| Compound | System | Functional | Remark | Result |
|---|---|---|---|---|
| copper (111) surface, bare before adsorption, with 1.5 × 10¹⁴ H atoms/cm² adsorbed | reaction H(g) → H(surface), surface area of 0.66 nm² per cell | r²SCAN+rVV10 | this method missed its lab check | ΔEr averaged over coverage from 0 to this value -2.70 eV |
| H-terminated Si(111) (one H per top Si atom) with 0.9 H per nm² replaced by I | reaction H(surface) + 1/2 I2(g) → I(surface) + 1/2 H2(g), surface area of 1.15 nm² per cell | HSE06//r²SCAN+rVV10 | r2SCAN+rVV10 missed its lab check on metals | ΔEr averaged over coverage from 0 to this value -0.83 eV |
| reconstruction of the clean β-phase Si3N4 (0001) face, with 1.3 N removed per nm² and 3 Cl put in place of each | reaction N(surface) + 3/2 Cl2(g) → 3 Cl(surface) + 1/2 N2(g), surface area of 1.50 nm² per cell | rev-vdW-DF2//r²SCAN+rVV10 | not checked against measurements; a rebuilt layer, which a real surface needn't reach; its edge-sharing tetrahedra may be unusually reactive | ΔEr averaged over coverage from 0 to this value -8.50 eV |
| initially clean monoclinic HfO2(-111) with 10.7 O atoms per nm² replaced by S | reaction O(surface) + 1/2 S2(g) → S(surface) + 1/2 O2(g), surface area of 1.31 nm² per cell | HSE06//r²SCAN+rVV10 | not checked against measurements; a rebuilt layer, which a real surface needn't reach | ΔEr averaged over coverage from 0 to this value 2.16 eV |
| initially bare Ru(0001), after adsorbing 15.9 O per nm² | reaction O(g) → O(surface), 0.76 nm² cell | r²SCAN+rVV10 | this method missed its lab check | ΔEr averaged over coverage from 0 to this value -5.28 eV |
| aluminum (100) surface, bare before adsorption, with 18.9 × 10¹⁴ H atoms/cm² adsorbed | reaction 1/2 H2(g) → H(surface), surface area of 1.27 nm² per cell | RPBE//r²SCAN+rVV10 | r2SCAN+rVV10 missed its lab check | ΔEr averaged over coverage from 0 to this value 0.16 eV; avg. reaction energy, initial coverage 12.6 nm⁻², final coverage as stated 0.20 eV |
| restructured amorphous SiO2 bearing OH groups, of which 1.4 per nm² have been replaced with chlorine | reaction OH(surface) + 1/2 Cl2(g) → Cl(surface) + 1/2 O2(g) + 1/2 H2(g), surface area of 1.45 nm² per cell | r²SCAN+rVV10 | not checked against measurements; one patch of a glass that a learned potential made | ΔEr averaged over coverage from 0 to this value 1.72 eV |